Calculated properties

r²SCAN+rVV10 gives C13H11N3O7 (P21) an occupation n_2p per C atom of 2.6, a centroid of the occupied C 2p PDOS (E_VBM = 0) of -4.97 eV, an occupation n_1s per H atom of 0.6, a centroid of the occupied H 1s PDOS (E_VBM = 0) of -6.35 eV, an occupation n_2p per O atom of 4.5 and a centroid of the occupied O 2p PDOS (E_VBM = 0) of -3.76 eV.
r²SCAN+rVV10 gives ordered Rb0.5K0.5Te (P-62m) an average partial charge on rubidium by Bader partitioning of 0.77 e, an average partial charge on potassium by Bader partitioning of 0.81 e and an average partial charge on tellurium by Bader partitioning of -0.79 e.
r2SCAN meta-GGA predicts that Sn3InPd4Ba2 (P-4m2) has a ρλ along the worst axis of 25.5 ×10⁻¹⁶ Ω m².
r²SCAN+rVV10 gives PaTbSe4 (C2/m) a Vzz(Pa) of 19.8 ×10²¹ V/m² and a quadrupole asymmetry parameter for protactinium of 0.33.
r2SCAN meta-GGA gives MgAlF5 (P212121) a mean atomic volume of 10.6 A^3/atom.
r2SCAN meta-GGA gives U2FeSe5 (C2/c) a mean atomic volume of 23.5 A^3/atom.
r2SCAN meta-GGA predicts that MnAuZn4 (P6/mmm) has a volume-normalised absorption cross-section of a small spherical particle in water over 400–700 nm of 13 μm²/μm³ and a volume-normalised absorption cross-section of a small spherical particle in water over 700–1350 nm of 4.3 μm²/μm³.
r2SCAN meta-GGA predicts that In7Sn4Bi (C2/m) has an E_form of 0.04 eV/atom.
HSE06 hybrid DFT predicts that VIn3Na3Cl8 (R-3m) has a theoretical smallest direct gap of 2.34 eV.
r2SCAN meta-GGA predicts that Al3Y4 (P6/mmm) has a shear modulus of 42.4 GPa, a modulus of elasticity in tension of 104 GPa, a negative ratio of transverse to axial strain of 0.22, a calculated density of 4.23 g/cm³, an inverse volume compressibility of 62.4 GPa and a Ranganathan–Ostoja-Starzewski anisotropy index of 0.03.
r2SCAN meta-GGA gives Hf2Sc2N3 (C2/m) a shear modulus of 131 GPa, a modulus of elasticity in tension of 320 GPa, a negative ratio of transverse to axial strain of 0.22, a calculated density of 8.77 g/cm³, an inverse volume compressibility of 189 GPa and a Ranganathan–Ostoja-Starzewski anisotropy index of 0.17.
r2SCAN meta-GGA gives Ga5Ru4Co (P4/mmm) an occupation n_3d per Co atom of 8.0, a band center ε_3d − EF of occupied Co states of -1.64 eV, an occupation n_4d per Ru atom of 7.5, a band center ε_4d − EF of occupied Ru states of -2.10 eV, an occupation n_4s per Ga atom of 1.0 and a band center ε_4s − EF of occupied Ga states of -7.54 eV.
r2SCAN meta-GGA predicts that Ga5MnZr (P4/mmm) has a mean atomic volume of 16.6 A^3/atom.
r²SCAN+U+rVV10 shifted to the HSE06 gap predicts that CoPbKBr5 (C2/c) has a n∞ of 1.89, an electronic contribution to the dielectric constant of 3.58, a 589 nm refractive index of 1.96, a double refraction at long wavelengths of 0.032, a birefringence (λ = 589 nm) of 0.034 and an Abbe's number of 19.
r2SCAN meta-GGA gives Ir2CoTi (P4/mmm) a reflectivity for light of wavelength 450 nm of 64 %, a reflectivity for light of wavelength 550 nm of 59 %, a reflectivity for light of wavelength 633 nm of 56 % and a reflectivity for light of wavelength 650 nm of 56 %.
r²SCAN+rVV10 shifted to the HSE06 gap gives GaIF (P-1) a refractive index for 589 nm light polarised at an angle of 16° to the b-axis of 1.78, a principal refractive index at 589 nm (25° from a) of 1.81 and a 589 nm refractive index for polarization 22° off the c-axis of 2.41.